Simulation summary

crystal  symmetry  case  method  remark  result
cubic CaPd2Sn  Fm-3m, no. 225  -  DFT-PBEsol  -  V/N 18 A^3/atom
AgHoTe2  P-421m  -  DFT-HSE06  4f levels left out  computed direct band gap 1.44 eV
DyCd2In  P4/mmm  -  DFT-r2SCAN  -  V/N 24 A^3/atom
rhombohedral AgSn5As3P  R3m, no. 160  -  r²SCAN+rVV10  -  V/N 23 A^3/atom
Cr2Ti2CN3  I4/mmm  -  DFT-r2SCAN  -  V/N 9 A^3/atom
cubic Li2ZnGa  F-43m, no. 216  wavelength: 555, thickness: 10  PBEsol, from the optical spectrum  -  intraband plasma frequency 7.31 eV
rhombohedral BaPb2V2O8  R-3m, no. 166  -  DFT-r2SCAN  -  electron band mass 1.44 mₑ
Rb2HfSe3  R-3  -  r²SCAN+rVV10  -  theoretical density 5.38 g cm⁻³; ΔE vs. competing phases 41 meV per atom; atomization energy per atom 4.27 eV per atom